interstitial-type O defect near the boundary of non-crystalline HfO₂ on non-crystalline InGaZnO₄, depth 3.8 Å in amorphous HfO₂ measured from interface 1, 3 Hf bonds in the +2 charge state, 1 Ga + 2 Hf + 1 In bonds in the -2 charge state / HISS (remark: one site in one model; the defect moves or rebonds away from this site; not converged with the cell's size; the same calculation in HSE06 missed its lab check) / effective correlation energy U (charge +1) -0.68 eV